orthorhombic CaMoO3
functional: HSE06
mean AM spin splitting at the HSE06 level: 0.011 eV